Computed values

| Formula | Symmetry | Theory | E_f [eV per atom] |
|---|---|---|---|
| CaMg4Au2 | P42/mnm | DFT (r2SCAN) | -0.5 |
| Sn2YCsCl8 | P-1, no. 2 | r2SCAN+rVV10 | -1.9 |